LAK + Boltzmann transport with a constant mean free path predicts that the molybdenum antimonide Mo3Sb7 (Im-3m, #229) (relaxed using the r2SCAN functional) (remark: not checked against measurements) has a three-axis average of the transverse orbital MR at a field-mean free path product of 100 T nm of 3.0 %, a three-axis average of the transverse orbital MR at a field-mean free path product of 1000 T nm of 63 %, an orbital magnetoresistance with field parallel to current (average of three axes, B times mean free path = 100 T nm) of 1.8 % and an orbital magnetoresistance with field parallel to current (average of three axes, B times mean free path = 1000 T nm) of 27 %.
HISS predicts that Rh in an interstitial position (Rh_{i}) in α-Al2O3 (spin state with total moment 0 μB for defect charge +3 and 1 μB for defect charge +2, metastable form of the defect at charge +2) (remark: such values missed their lab check) has a 0 K emission peak width (FWHM) for capture of a CBM electron by the +3 charge state of 0.89 eV and an emission linewidth at 0 K for hole capture by the +2 charge state of 0.82 eV.
r²SCAN+rVV10 gives the band of the Hf-N stretch of N bonded to two C and Hf (mixed with the rock of CH3 bonded to C; skeletal bend at N bonded to two C and Hf; the highest in wavenumber of 3 such; one mode per cell) at the reacting site after the step O-H* + Hf(NEtMe)4 → O-Hf(NEtMe)3* + HNEtMe on amorphous SiO2 with 4.1 OH per nm² (1.5 nm² cell) (remark: such values missed their lab check in r2SCAN+rVV10; one small patch, and a learned potential made the glass; the product may have lower forms) a harmonic frequency of 577 cm^-1 and a harmonic wavenumber ν̃ of the deuterated analogue (D instead of H) of 503 cm^-1.
RPBE//r²SCAN+rVV10 predicts that the etch step (*Si)3Si• + HCl(g) → (*Si)3SiCl + H(g) (the dangling bond taking Cl from HCl) on F-terminated Si(111) with one F per top-layer Si atom (surface area of 1.15 nm² per cell) (remark: r2SCAN+rVV10 missed its lab check on barriers; semilocal DFT tends to lower or remove radicals' barriers) has a forward activation barrier starting from the adsorbed reactant of 0.91 eV, a ΔETS (relative to the separated reactants) of 0.93 eV and an energy barrier of the back reaction from the adsorbed products of 0.22 eV.
r2SCAN predicts that a Ga atom (bonded to 4 O; 3.32 Å from the defect) at an O vacancy holding two H (charge +2; as one H on metal and a hydroxyl; the missing O was bonded to 1 In and 2 Ga; nearest metals Ga at 1.7 Å, Ga at 2.2 Å, In at 2.4 Å, In at 3.2 Å and Ga at 3.4 Å) in amorphous In-Ga-O with In:Ga = 3:1 (remark: not checked against measurements; a learned potential made the glass; includes a lasting rearrangement of the glass; without the cell's charged background, about 0.2 eV higher per unit of positive charge; with the core hole its sign may differ) has a Ga 1s binding energy shift without final-state effects, relative to the Ga average in the defect-free film of 0.15 eV and an initial-state Ga 1s core-level binding energy shift relative to the same atom in the defect-free structure of 0.01 eV.
r²SCAN+rVV10 gives the reaction O-H* + HfCl4 → O-HfCl3* + HCl at a full inhibitor layer of trimethoxy(propyl)silane (bound by Si(nPr)(OMe)3 + H* → SiC5H13O2* + CH4O; 1.6 per nm²) on OH-terminated amorphous Ta2O5 (4.7 OH nm⁻²) (A = 1.27 nm² per cell) (remark: one patch of a glass that a learned potential made; the slab has a lower form) a length of the reacting H–Cl bond in the transition-state structure of 1.49 Å, a length of the reacting Hf–O bond in the transition-state structure of 2.01 Å, a length of the reacting O–H bond in the transition-state structure of 1.27 Å and a length of the reacting Hf–Cl bond in the transition-state structure of 3.23 Å.
r2SCAN predicts that Nb on Ga's site in beta-Ga2O3 (C2/m) (octahedral Ga site, charge +2) has a d_Nb–O (2 nearest O) of 1.91 Å, a Nb–O stretching force constant for the 2 nearest O neighbors of 15.5 eV/Å², a d(Nb–O) for the 3rd nearest O atom of 1.96 Å, a Nb–O stretching force constant for the 3rd nearest O atom of 10.1 eV/Å², a Nb–O distance (4th nearest O atom) of 2.02 Å and a bond-stretching force constant k between Nb and its 4th closest O atom of 6.7 eV/Å².
HSE06 on r²SCAN geometries gives an O atom (bonded to 2 In and 1 Ga; 3.82 Å from the defect) at interstitial H (charge +1; as a hydroxyl; nearest metals Zn at 2.4 Å, In at 2.5 Å, Zn at 2.8 Å, Zn at 2.9 Å and Ga at 3.2 Å) in reduced-density amorphous InGaZnO4 (ρ = 4.75 g cm⁻³) (remark: such values missed their lab check; a learned potential made the glass; includes a lasting rearrangement of the glass) a ¹⁷O quadrupole coupling constant (C_Q) of 5.74 MHz.
LAK ΔSCF on r²SCAN geometries gives the metal atom (of those within 4 Å) whose 1s level changes most at an O vacancy (charge +2) in amorphous In-Ga-Zn oxide (In:Ga:Zn = 1:1:4) (remark: not checked against measurements; a learned potential made the glass; without the cell's charged background, about 0.2 eV higher per unit of positive charge; some sites include a lasting rearrangement of the glass) a site-averaged In 3d CLS (4 In sites, site BE minus mean In BE in the defect-free film) of 0.37 eV, a min. ΔBE(In 3d) (4 In sites, vs. mean In BE of the defect-free film) of 0.23 eV, an In 3d binding energy minus its mean over In atoms in the defect-free film, highest of 4 sites where the atom in question is In of 0.49 eV, a site-averaged Zn 2p CLS (11 Zn sites, site BE minus mean Zn BE in the defect-free film) of 0.70 eV, a min. ΔBE(Zn 2p) (11 Zn sites, vs. mean Zn BE of the defect-free film) of -0.14 eV and a Zn 2p binding energy minus its mean over Zn atoms in the defect-free film, highest of 11 sites where the atom in question is Zn of 1.15 eV.
harmonic transition-state theory on rev-vdW-DF2 gives the surface reaction RuOF4(ads) + SiH3(ads) → RuOF3(ads) + SiH3F(ads) on Ru(0001) (remark: this method missed its lab check on barriers; only an estimate, as no saddle converged; a reactant or product has no intact minimum) a common logarithm of the rate constant of the forward reaction in s⁻¹ per site, at 200 °C and unit coverages of 7.1, a common logarithm of the rate constant of the forward reaction in s⁻¹ per site, at 300 °C and unit coverages of 8.2 and a common logarithm of the rate constant of the forward reaction in s⁻¹ per site, at 400 °C and unit coverages of 8.9.
r2SCAN gives a native La interstitial (La_{i}) in lanthanum silicide LaSi2 (I41/amd, #141) (remark: not checked against measurements; its lowest form is La on Si's site plus Si interstitial; a lower path may exist) a migration volume along c of -5.6 Å³, a ν* (Vineyard), ∥ c of 34 THz and a magnitude of the imaginary frequency at the saddle point along c of 1.4 THz.
HSE06 ΔSCF predicts that an O atom (bonded to 1 H at 0.98 Å and 2 Si at 1.76 Å; 4.2 Å from the defect's centre; 4.3 Å into the amorphous SiO2 from the interface at the Si face (0001) of 4H-SiC) at an O vacancy (charge +2; 3.8 Å into the amorphous SiO2 from the interface at the C face (000-1) of 4H-SiC) in a stack of SiO2 on the polar faces of 4H-SiC (remark: atoms' shifts narrowly missed their lab check; one small model of the interface; atoms move off their sites; not converged with the cell's size) has a ΔEB(O 1s) referenced to the average line position inside the a-SiO2 layer without the defect of 3.92 eV.
r²SCAN+rVV10 gives a free-standing α-PbO2-type (Pbcn) GeO2(001) slab with 2 cation layers (clean slab, indexed to a 4.3 × 5.3 × 4.8 Å bulk cell) (remark: not checked against measurements; the film left that phase as it relaxed, and what it became depends on the search) an excess stress per surface in the direction of the 4.30 Å cell edge (positive values tensile) of -2.29 N/m, a surface excess stress per side of the slab, at right angles to the 4.30 Å cell axis (negative if compressive) of -7.08 N/m and a magnitude of the excess shear stress per face along the 4.30 Å cell edge of 0.00 N/m.
r²SCAN+rVV10 gives an unsupported w-AlN(0001) film (P6_3mc, 3 cation layers) (2×2 cell, with 1 × (N³⁻ added on the positive face and N³⁻ taken off on the negative face) per 33 Å² cell) (remark: not checked against measurements) a mean cation–N bond length for 3-coordinate N on the positively polarized surface of 1.91 Å, an average Bader charge on N atoms bonded to 3 cations at the positively polarized surface of -2.08 e, a mean cation–N bond length for 4-coordinate N on the positively polarized surface of 1.91 Å and an average Bader charge on N atoms bonded to 4 cations at the positively polarized surface of -2.39 e.
RPBE predicts that a single Si self-diffusion hop by the vacancy mechanism in ruthenium silicide Ru2Si (Pnma, #62) (jump vector (0.4, -0.5, 0.2) in fractional coordinates, jump length 3.25 Å) (remark: not checked against measurements) has a migration energy Em of 3.05 eV.
r²SCAN ΔSCF on r²SCAN+rVV10 geometries predicts that a surface Mo atom (bonded to O and 10 Mo, and to O of the adsorbate; 1.1 Å below the adsorbate-free surface's top heavy atom) beside intact adsorbed MeOH on 0.5 ML O(3-fold hollow)/Mo(110)-(2×1) (coverage = 0.89/nm2) has a binding energy of the Mo 3d5/2 photoemission line (zero at the Fermi level, calibrated using one measured line) of 228.19 eV, a Mo 3d5/2 core-level shift with respect to the substrate line of 0.30 eV, a Mo 3d5/2 initial-state shift vs. the substrate line of 0.44 eV and a Mo 3d5/2 core-level shift from the substrate line (final-state part only) of -0.14 eV.